- (0001) surface of α-quartz SiO2 bearing 9.7 geminal silanols per nm², band of the O-H stretch of hydrogen-bonded OH bonded to Si (the lower in wavenumber of 2 such; 4 modes per cell) at the reacting site before the step O-H* + HfCl4 → O-HfCl3* + HCl, computational cell 1.4 nm² in area: DFT-PBEsol mean length of the stretching bonds 1.000 Å